{"formula": "nitrogen adatom on free-standing single-layer 1T-ZrSe₂", "xc": "HSE06 hybrid DFT", "remark": "the same atoms are lower as another defect; such sites, shapes and spins missed their lab check", "height of the N atom above the sheet's outer atomic plane (charge 0) [Å]": 0.70, "Bader charge of the N atom (charge 0) [e]": -0.94}